{"formula": "adlayer of tmm on Ru(10-15)", "case": "1.35 nm² cell, tmm: trimethylenemethane", "xc": "r2SCAN+rVV10//rev-vdW-DF2", "remark": "a forced packing, past saturation", "E_f per adsorbate at 5.2 nm⁻² (average, referenced to CH4(g) and H2(g)) [eV]": 4.00}